Calculated properties

When the gas-phase abstraction Mo((CH3)3CN)2Cl2 + OH → Mo(CH3C(CH2)(CH3)N)((CH3)3CN)Cl2 + H2O is calculated with ωB97M-V//ωB97X-D3(BJ), the quantum tunnelling correction factor at 100 °C from the Eckart model for the highest transition state is 1, the quantum tunnelling correction factor at 200 °C from the Eckart model for the highest transition state is 1, the quantum tunnelling correction factor at 300 °C from the Eckart model for the highest transition state is 1 and the quantum tunnelling correction factor at 400 °C from the Eckart model for the highest transition state is 1.

We ran DFT (r2SCAN) on an O atom (bonded to 2 Ga and 1 Zn; 2.54 Å from the defect) at interstitial H (charge -1; as H on metal; nearest metals Ga at 1.7 Å, Ga at 1.8 Å, Ga at 2.7 Å, Ga at 2.9 Å and Zn at 3.2 Å) in a-In–Ga–Zn–O with cation ratio In:Ga:Zn = 1:4:1 (remark: not checked against measurements; a learned potential made the glass; usually not the lowest form at this charge; without the cell's charged background, about 0.2 eV higher per unit of positive charge; with the core hole its sign may differ) and found that its initial-state O 1s core-level shift (CLS) from the mean O binding energy in the defect-free film is -0.24 eV and its initial-state ΔBE(O 1s) vs. the same atom without the defect is -0.28 eV.

We ran PBEsol on HSE06 geometries on the Si-Si pair (Si(Hf)–Si(Hf)) in ordered Hf0.5Zr0.5O2 (No. 7) (ferroelectric orthorhombic phase with alternating (001) planes of Hf and Zr, q = -1, S = 1/2, near-C1 symmetry) (remark: this charge is never the stable one) and found that its net spin magnetization summed over all Hf sites is 0.16 electrons, its net spin magnetization summed over all O sites is 0.29 electrons, its net spin magnetization summed over all Si sites is 0.00 electrons and its net spin magnetization summed over all Zr sites is 0.55 electrons.

When an ordered monolayer of the alcohol C8H18O (R-OH → RO* + ½ H2, R = octyl) on clean Pt(111) (molecules packed at 5 per nm², 1 to a cell) is calculated with BEEF-vdW on rev-vdW-DF2 geometries (remark: not checked against measurements), the SAM formation energy per molecule vs the unfunctionalized surface and gas-phase precursor (negative if exothermic) is 0.28 eV and the bare-surface work function Φ0 is 5.92 eV.